{"formula": "isolated slab with 6 metal-atom layers built from bulk P21/c Hf0.5Zr0.5O2 in the (010) orientation", "case": "Hf and Zr in alternate planes, with 1 NH3 taken up on each face per 27 Å² cell", "xc": "one-shot HSE06 on r2SCAN+rVV10 orbitals and geometries", "remark": "not checked against measurements", "surface energy (mean of both faces, relative to the crystal and free NH3 at 0 K) [J/m²]": 1.01, "energy relative to the bulk monoclinic (P21/c) phase and free NH3 at 0 K [meV per cation]": 278.2, "energy change from the bare film (per NH3 taken up, negative if favorable) [eV]": -0.578}
{"formula": "Rh2Si", "sg": "Pnma", "case": "(110) surface, outer planes as cut: Rh/Rh/Rh/Rh at depths of 0.0/0.4/0.6/1.0 Å, axes: 5.5 × 3.9 × 7.4 Å", "xc": "rev-vdW-DF2", "remark": "not checked against measurements", "surface energy (at mid-range chemical potentials) [J/m²]": 2.72, "surface energy (Si-poor limit) [J/m²]": 2.57, "surface energy (Si-rich limit) [J/m²]": 2.87}